r2SCAN predicts that Co1 Ni2 Pt3 in P2/m, No. 10 has a net magnetic moment μ of 0.82 Bohr magnetons per atom.
LDA gives BiMnS3 in C2/m (+2.25% biaxial strain in the (010) plane, other dimensions held) a net magnetic moment μ of 0.00 Bohr magnetons per atom.
PBEsol gives Sr2RuTiO6 in I4/m a net magnetic moment μ of 0.20 Bohr magnetons per atom.
PBE+U predicts that Ba2 O15 Sr1 V6 in C2, No. 5 has a net magnetic moment μ of 0.00 Bohr magnetons per atom.
LDA predicts that Fe1 Ge1 Sn1 in Ima2, No. 46 (alternating spin-up and spin-down (110) planes) has a net magnetic moment μ of 0.00 Bohr magnetons per atom.
r2SCAN+rVV10 gives Pt1 Te4 V1 in P2/m, No. 10 a net magnetic moment μ of 0.30 Bohr magnetons per atom.
PBEsol gives LiMnAs in P4/nmm (-0.5% biaxial strain in the (001) plane) a net magnetic moment μ of 0.00 Bohr magnetons per atom.
PBE predicts that Ag1 Co2 Cu3 Sn2 in Amm2, No. 38 has a net magnetic moment μ of 0.22 Bohr magnetons per atom.
PBEsol predicts that Li6CoCl8 in Fm-3m has a net magnetic moment μ of 0.20 Bohr magnetons per atom.
PBEsol predicts that Hf1 Mn1 Zn1 in Ama2, No. 40 has a net magnetic moment μ of 0.00 Bohr magnetons per atom.
LDA gives Mn2 Ni1 S4 in Fd-3m, No. 227 a net magnetic moment μ of 0.65 Bohr magnetons per atom.
LDA predicts that VSSe in P3m1 (remark: doubtful) has a net magnetic moment μ of 0.00 Bohr magnetons per atom.